Co7Sn (space group No. 225), on the lattice of Pd7Sn | SCAN | near-Fermi-level density of states (DOS, window half-width ≈ 0.2 eV) 1.386 states/eV per atom | degree of spin polarisation around EF -69.73 % | largest atomic spin magnetic moment 1.847 Bohr magnetons
Si6TaV2 (space group No. 21), -1.5% biaxial strain in the (001) plane | r²SCAN | near-Fermi-level density of states (DOS, window half-width ≈ 0.2 eV) 0.468 states/eV per atom | strain energy 8.459 meV per atom | average in-plane stress (tensile positive) -6.875 GPa
PdS6Ta2 (space group No. 12), +0.75% biaxial strain in the (001) plane | rev-vdW-DF2 | near-Fermi-level density of states (DOS, window half-width ≈ 0.2 eV) 0.117 states/eV per atom
Hf2InV (space group No. 123) | PBEsol+SOC | near-Fermi-level density of states (DOS, window half-width ≈ 0.2 eV) 1.098 states/eV per atom
MnNiSi (space group No. 194), at 1.5 GPa | HISS | near-Fermi-level density of states (DOS, window half-width ≈ 0.2 eV) 0.235 states/eV per atom | degree of spin polarisation around EF -6.36 % | largest atomic spin magnetic moment 4.155 Bohr magnetons
Mg4Sn3 (space group No. 71), +5.4% shear strain between [100] and [010] | HSE | near-Fermi-level density of states (DOS, window half-width ≈ 0.2 eV) 0.323 states/eV per atom | strain energy 3.446 meV per atom | shear stress component 0.873 GPa
Ag3In2Sn3 (space group No. 166) | HISS (remark: doubtful: it relaxed to a cell whose proportions differ from the given one's by over 8%) | near-Fermi-level density of states (DOS, window half-width ≈ 0.2 eV) 0.290 states/eV per atom
Ba2Se4Tc (space group No. 139), -1.2% biaxial strain in the (100) plane | r²SCAN | near-Fermi-level density of states (DOS, window half-width ≈ 0.2 eV) 0.597 states/eV per atom | strain energy 2.388 meV per atom | average in-plane stress (tensile positive) -1.072 GPa
CoIrMnSn (space group No. 216), +2% uniaxial strain along [110], other dimensions held | r²SCAN | near-Fermi-level density of states (DOS, window half-width ≈ 0.2 eV) 0.287 states/eV per atom | mean magnitude of the group velocity on the Fermi surface 6.323 10⁵ m/s | degree of spin polarisation around EF 53.17 % | largest atomic spin magnetic moment 3.679 Bohr magnetons
BTa2 (space group No. 140), +4.5% biaxial strain in the (001) plane | rSCAN | near-Fermi-level density of states (DOS, window half-width ≈ 0.2 eV) 0.499 states/eV per atom
PtRhNiAl3 (space group P4mm), -1.2% uniaxial strain along [110] | r²SCAN | near-Fermi-level density of states (DOS, window half-width ≈ 0.2 eV) 0.317 states/eV per atom | strain energy 0.974 meV per atom | uniaxial stress (tension positive) -1.945 GPa
Co2CrSn (space group No. 225), on the lattice of CrRh2Sn | HSE | near-Fermi-level density of states (DOS, window half-width ≈ 0.2 eV) 0.375 states/eV per atom | degree of spin polarisation around EF 3.29 % | largest atomic spin magnetic moment 3.677 Bohr magnetons